First-principles data

compound, space group, functional, shortest distance from Y to another atom [Å]
monoclinic yttrium oxide, No. 12, DFT (PBEsol), 2.174
cryolite-type sodium yttrium chloride, -, r2SCAN meta-GGA, 2.618